DFT results

Ba₃Al₂ThO₈ in P2₁, no. 4 by hybrid DFT (HSE06) -> calculated smallest valence-to-conduction band separation at the same k-point 6.06 eV
BaScGe₂ in Cmcm, no. 63 by DFT-PBEsol -> bulk elastic modulus 50 GPa
Sc₄Mo₅C₉ in C2/m, no. 12 by DFT (r2SCAN) -> calculated band gap Eg 0.00 eV
Hf6O in P-31c, (0001) surface by DFT (r2SCAN) -> surface formation energy 1.81 J/m²
(001) Tl₂Cd₃Te₄ surface in Ibam, no. 72 by DFT (r2SCAN) (remark: may be polar) -> surface formation energy 0.42 J/m²
Sr₂Cu₇O₉ in P2/m, no. 10 by hybrid DFT (HSE06) -> calculated smallest valence-to-conduction band separation at the same k-point 3.19 eV, mass density 5.22 g/cc
Fe₃Pt in Pm-3n, no. 223 by DFT (r2SCAN) -> maximum atomic magnetic moment μ_max 3.06 μB, saturation magnetization 2.05 T, modulus of the electron spin polarization P(EF) 49 %, lowest energy among non-FM spin configurations, referenced to FM 244 meV per magnetic atom [experiment: Fe3Pt (Cu3Au (L1_2) type, ordered, Pm-3m): saturation moment per atom 2.2 μB (extrapolated to 0 K, magnetization); Fe3Pt (ordered fcc, Pm-3m): ordered moment 2.7 μB (for Fe)]
ZnTa₂O₆ in P4₂/nmc, no. 137 by r2SCANh (remark: without LO-TO splitting) -> highest optical phonon frequency at Γ 939 cm⁻¹